DFT results

At the r2SCAN+rVV10 on r2SCAN geometries level, tungsten interstitial in amorphous HfO2 (charge +1, Fermi level at the gap centre, ⟨lowest-energy site⟩ averaged over the simulation cells) (remark: not checked against measurements; a learned potential made the glass; an electronic state is unsure; the glass settled further in some cells) shows a solution energy (against bulk W) of 3.41 eV and a solution energy (against a free W atom) of -4.94 eV.
At the r2SCAN level, Si-rich a-SiN:H (13% H) containing one added Co atom (charge +2, Fermi level at the gap centre, ⟨lowest-energy site⟩ averaged over the simulation cells) (remark: not checked against measurements; the glass is a bond-switching model; charge or spin leaves the guest in some cells; the glass settled further in some cells) shows a solution energy (against bulk Co) of 3.16 eV and a solution energy (against a free Co atom) of -1.46 eV.